First-principles data

Formula & Space group & System & Theory & Remark & Result \\
\hline
CuSn4 & Ccce & (010) surface, 6.0 Å film & PBE+D3(BJ) & - & work function 3.76 eV \\
(100) hafnium titanate surface & C2/m, No. 12 & film 10.1 angstroms in thickness & DFT-PBEsol & - & ionization energy 5.99 eV \\
vanadium dioxide(R) & - & (100) slab, film 11.3 angstroms in thickness & DFT-PBEsol & - & net magnetic moment 0.33 μB/atom \\
Ti₃Hf₂C₂N₃ & R3m, No. 160 & - & DFT-PBE & doubtful: it includes the strain energy of another functional's geometry & formation energy -1.51 eV/atom \\